Calculated properties

We ran PBE on MoTa (Pm-3m) and found that its N(E) within ~0.2 eV of E_F is 0.631 states/eV per atom and its average electron speed at the Fermi level is 7.514 10⁵ m/s.
When GaNaSeTe (P6_3mc) (on the lattice of InGaSeTe) is calculated with r²SCAN+rVV10, the N(E) within ~0.2 eV of E_F is 0.962 states/eV per atom.
When LaY (P-6m2) (+3.6% biaxial strain in the (0001) plane) is calculated with PBEsol (remark: doubtful), the N(E) within ~0.2 eV of E_F is 1.899 states/eV per atom and the ΔE vs. the undeformed cell is 16.29 meV/atom.
When VTa4N5 (P-6m2) (+0.8% biaxial strain in the (0001) plane) is calculated with PBE, the N(E) within ~0.2 eV of E_F is 0.071 states/eV per atom.
We ran PBE on Rh3Si2 (P-3m1) (+3% biaxial strain in the (10-10) plane, other dimensions held) and found that its N(E) within ~0.2 eV of E_F is 0.271 states/eV per atom.
When HfPdSe4 (P2/m) is calculated with vdW-DF, the N(E) within ~0.2 eV of E_F is 0.227 states/eV per atom.
We ran PBEsol on Nb2Si3C5 (R3m) (at 2 GPa) and found that its N(E) within ~0.2 eV of E_F is 0.245 states/eV per atom.
When TaScLi2Te4 (P2/m) is calculated with PBE, the N(E) within ~0.2 eV of E_F is 0.499 states/eV per atom.
We ran r²SCAN+rVV10 on MoTiS2Se2 (P3m1) (remark: doubtful) and found that its N(E) within ~0.2 eV of E_F is 0.148 states/eV per atom.
When orthorhombic NiGe (Pnma) (+1.6% uniaxial strain along [100]) is calculated with PBE, the N(E) within ~0.2 eV of E_F is 0.325 states/eV per atom, the ΔE vs. the undeformed cell is 1.489 meV/atom and the uniaxial tensile stress (negative in compression) is 2.039 GPa.
When Pt5Ba (P6/mmm) (+0.5% biaxial strain in the (11-20) plane) is calculated with AM05, the N(E) within ~0.2 eV of E_F is 0.634 states/eV per atom.
We ran r²SCAN on CdAu2Pr (Fm-3m) (+0.75% biaxial strain in the (001) plane) (remark: not the ground state) and found that its N(E) within ~0.2 eV of E_F is 1.226 states/eV per atom, its average electron speed at the Fermi level is 3.160 10⁵ m/s, its spin polarization near E_F is 52.44 % and its maximum local spin moment is 2.012 μ_B.
We ran PBE on rock-salt TaC (Fm-3m) (-1.5% uniaxial strain along [001]) and found that its N(E) within ~0.2 eV of E_F is 0.310 states/eV per atom, its average electron speed at the Fermi level is 9.669 10⁵ m/s, its ΔE vs. the undeformed cell is 6.251 meV/atom and its uniaxial tensile stress (negative in compression) is -12.28 GPa.
We ran PBEsol on Bi4ZnCd (F222) (remark: doubtful) and found that its N(E) within ~0.2 eV of E_F is 0.161 states/eV per atom.
We ran r²SCAN+rVV10 on MgSnSe2 (P-6m2) (remark: doubtful) and found that its N(E) within ~0.2 eV of E_F is 0.053 states/eV per atom.
When Au2CuInSn (P3m1) (-3% biaxial strain in the (11-20) plane) is calculated with r²SCAN, the N(E) within ~0.2 eV of E_F is 0.280 states/eV per atom, the ΔE vs. the undeformed cell is 8.764 meV/atom and the average in-plane stress (tensile positive) is -2.869 GPa.